Calculated properties

monoclinic As2Se3 [No. 12], rhenium incorporated on the arsenic sublattice (ReAs), at the 4i position with 6 Se nearest neighbours at 2.68 Å on average by r²SCAN+rVV10 (remark: this charge state isn't settled) => distance from the Re atom to its nearest neighbour, Se (charge +4) 2.32 Å, displacement of the Re atom from the lattice site (charge +4) 0.07 Å, distance from the Re atom to its nearest neighbour, As (charge -2) 2.39 Å, displacement of the Re atom from the lattice site (charge -2) 0.57 Å